Computed values

gas-phase reaction Zn(NEt2)2 + NH3 → Zn(NH2)(NEt2) + HNEt2 by ωB97M-V//PBE0-D3(BJ) (remark: not checked against measurements) -> ΔH_298K for the reaction 3.1 kJ/mol, ΔG (298 K, 1 bar) -10 kJ/mol, ΔG (500 K, 1 bar) -21 kJ/mol, ΔG (700 K, 1 bar) -33 kJ/mol
gas-phase reaction SiH3(NsBu2) + HF → SiH2F(NsBu2) + H2 by CCSD(T)//PBE0-D3(BJ) -> ΔH_298K for the reaction -146.4 kJ/mol
the gas-phase reaction AlHI2 → AlI2 + H by r2SCAN+rVV10//PBE0-D3(BJ) (remark: not checked against measurements) -> ΔH_298K of reaction 316.3 kJ/mol
gas-phase reaction Al(EtCp)Cl2 → Al(CH3)Cl2 + cyclo[C(CH2)CHCHCHCH] by PBE0-D3(BJ) (remark: not checked against measurements) -> ΔH_298K of reaction 172.3 kJ/mol, molar reaction entropy at 298 K, 1 bar 183 J/(mol K)
gas-phase oxidative addition RhCp + CH3OH → RhH(CH3O)Cp by CCSD(T)//ωB97X-D3(BJ) (remark: the same calculation in ωB97M-V missed its lab check on transition metals' reaction enthalpies) -> 298 K reaction enthalpy -132.3 kJ/mol
gas-phase reaction SiBr2Cl2 → SiBrCl2 + Br by CCSD(T)//PBE0-D3(BJ) -> ΔH_298K of reaction 376.7 kJ/mol
gas-phase reaction Al(NEtMe)3 + NH3 → Al(NH2)(NEtMe)2 + HNEtMe by ωB97M-V//PBE0-D3(BJ) (remark: not checked against measurements) -> ΔH_298K for the reaction -5.5 kJ/mol, ΔG (298 K, 1 bar) -18 kJ/mol, ΔG (500 K, 1 bar) -28 kJ/mol, ΔG (700 K, 1 bar) -38 kJ/mol
bimolecular gas-phase exchange SiH2I2 + Zn(C2H5)2 → SiHI2CH2CH3 + ZnH(C2H5) by PBE0-D3(BJ)//ωB97X-D3(BJ) (remark: not checked against measurements) -> 298 K reaction enthalpy -44.1 kJ/mol
the gas-phase ligand exchange BBr3 + Si2H6 → BHBr2 + SiH3SiH2Br by r2SCAN-D4//ωB97X-D3(BJ) (remark: not checked against measurements) -> 298 K reaction enthalpy -19.4 kJ/mol
gas-phase reaction SiCl(CH3)3 + HOSiH2OSiH2OH → Si(CH3)3(OSiH2OSiH2OH) + HCl, second reactant: a molecular model of a pair of neighbouring silanols; surface modeled: silica by PBE0-D3(BJ)//ωB97X-D3(BJ) (remark: not checked against measurements) -> 298 K reaction enthalpy -12.0 kJ/mol
the gas-phase reaction Al(CH3CH(CH2)CH3)2F → Al(CH3CH(CH2)CH3)F + CH3CH(CH2)CH3 by r2SCAN+rVV10//PBE0-D3(BJ) (remark: not checked against measurements) -> ΔH_298K of reaction 300.2 kJ/mol
gas-phase reaction Ti(iPr)Cl3 → TiHCl3 + propene by ωB97M-V//PBE0-D3(BJ) (remark: not checked against measurements) -> ΔH_298K for the reaction 136.3 kJ/mol, ΔG (298 K, 1 bar) 88 kJ/mol, ΔG (500 K, 1 bar) 54 kJ/mol, ΔG (700 K, 1 bar) 20 kJ/mol
insertion reaction NiCl2 + SiH2 → Ni(SiH2Cl)Cl in the gas phase by PBE0-D3(BJ)//ωB97X-D3(BJ) (remark: the same calculation in ωB97M-V missed its lab check on transition metals' reaction enthalpies; a species has a lower, rearranged form; the bond is only partly broken in the product) -> 298 K reaction enthalpy -226.6 kJ/mol
gas-phase reaction HfF4 → HfF3 + F by rev-vdW-DF2//PBE0-D3(BJ) (remark: not checked against measurements) -> ΔH_298K of reaction 676.9 kJ/mol
gas-phase reaction GaMe2(OiPr) → GaHMe2 + Me2CO by PBE0-D3(BJ) (remark: not checked against measurements) -> ΔH_298K for the reaction 120.3 kJ/mol, ΔS of reaction at T = 298 K and p = 1 bar 171 J/(mol K)
the gas-phase reaction CH3CH(CH3)NHCCH → CH3CHNHCCH + CH3 by ωB97M-V//PBE0-D3(BJ) (remark: not checked against measurements) -> ΔH_298K of reaction 350.9 kJ/mol
gas-phase reaction CH3C(CH2)NCCH2 → CH2CCH2 + CH2CNH by optB88-vdW//PBE0-D3(BJ) (remark: not checked against measurements) -> ΔH_298K of reaction 130.7 kJ/mol
gas-phase reaction HfCp2Cl2 + Si(NH2)3 → HfCp2Cl + SiCl(NH2)3, second reactant: a molecular model of a K centre, which is a threefold Si with an unpaired electron; surface modeled: silicon nitride by r2SCAN-D4//ωB97X-D3(BJ) (remark: not checked against measurements; strong spin-orbit coupling is left out) -> 298 K reaction enthalpy -40.5 kJ/mol
the gas-phase reaction Hf(N(CH3)2)4 → Hf(N(CH3)2)3 + N(CH3)2 by r2SCAN-D4//PBE0-D3(BJ) (remark: not checked against measurements) -> ΔH_298K of reaction 362.4 kJ/mol
gas-phase reaction HCl + Si(CH3)(OSiH3)3 → CH4 + SiCl(OSiH3)3, second reactant: a molecular model of a methyl; surface modeled: a low-k organosilicate by PBE0-D3(BJ)//ωB97X-D3(BJ) (remark: not checked against measurements) -> 298 K reaction enthalpy -90.3 kJ/mol
gas-phase reaction WCl5 + Si(NH2)4 → W(NHSi(NH2)3)Cl4 + HCl, second reactant: a molecular model of an amino group; surface modeled: silicon nitride by r2SCAN-D4//ωB97X-D3(BJ) (remark: not checked against measurements; the new group bends back onto the metal, which a surface may not allow; strong spin-orbit coupling is left out) -> 298 K reaction enthalpy -64.9 kJ/mol
gas-phase reaction Si(CH3)3(OCH(CH2N(CH3)2)(CH3)) → Si(CH3)3(OCH(CH2NCH3)(CH3)) + CH3 by ωB97M(2)//PBE0-D3(BJ) (remark: not checked against measurements) -> ΔH_298K of reaction 330.2 kJ/mol
gas-phase ligand exchange Si(CH3)3(N(CH3)2) + AlH3 → SiH(CH3)3 + AlH2(N(CH3)2) by CCSD(T)//ωB97X-D3(BJ) (remark: not checked against measurements) -> 298 K reaction enthalpy -43.7 kJ/mol
gas-phase reaction CH3F → CH3 + F by PBE0-D3(BJ) (remark: not checked against measurements) -> ΔH_298K of reaction 450.9 kJ/mol, molar reaction entropy at 298 K, 1 bar 131 J/(mol K)